Calculated properties

crystal & symmetry & theory & remark & calculated band gap [eV] \\
\hline
Ba$_4$Al$_6$O$_{12}$(O$_2$) & Cmc2$_1$ & HSE & - & 4.5 \\
Mg$_3$Co$_4$Al$_8$ & Fm$\bar{3}$m & r²SCAN & - & 0.0 \\
AlGeAsO$_6$ & P4$_2$nm & DD-r²SCANH with spin-orbit coupling & - & 5.3 \\
LiW$_3$Si$_6$ & P4/nmm & r²SCAN+rVV10 & - & 0.0 \\
Tl$_2$GeO$_3$ & P6$_3$/m & HSE & - & 3.3 \\
GeOsS & P2$_1$2$_1$2$_1$ & HSE & - & 1.2 \\
HgAl$_8$B$_{14}$ & P$\bar{6}$m2 & r²SCAN & - & 0.0 \\
Ge$_5$SeS$_4$ & C2/m & HSEsol & - & 0.0 \\
Y$_3$O$_3$(OH)Se & R$\bar{3}$m & optB86b-vdW & - & 2.1 \\
Zr$_3$N$_2$Cl$_2$ & P6$_3$/mmc & r²SCAN & - & 0.0 \\
Zn$_{16}$PbSn$_7$Si$_8$P$_{32}$ & P$\bar{4}$ & r²SCANh & - & 1.7 \\
Zr$_3$Pt$_2$CuIn$_2$Sb & Cm & HSE & - & 0.6 \\
NaLi3Mo6Se6S2 & R3 & HSE & - & 2.1 \\
Cu4Al4PSe6I & F-43m & HSE & - & 1.7 \\
half-Heusler ThPtSn & - & HSE & - & 1.1 \\
Rb7AsS2 & Cmcm & HSE06+D3 & - & 1.2 \\
Li$_2$Cd$_{29}$Sn$_2$Te$_{32}$ & P$\bar{4}$m2 & HSE & - & 1.1 \\
BiHgO$_2$Cl & C2/c & HSE & - & 3.0 \\
Be7C2N2 & Fd-3m & HSE & - & 2.3 \\
CsDySe$_2$ & R$\bar{3}$m & HSE & 4f levels left out & 2.6 \\
Cu$_3$In$_5$As$_2$Se$_6$ & I$\bar{4}$3m & HSE & - & 0.7 \\
Li$_3$Ta$_3$O$_8$ & R$\bar{3}$m & r²SCAN & - & 0.0 \\
PtMoO$_4$ & C2/c & r²SCAN+U & - & 1.9 \\
GeSb$_2$Te$_5$ & C2/m & r²SCAN+rVV10 & - & 0.0 \\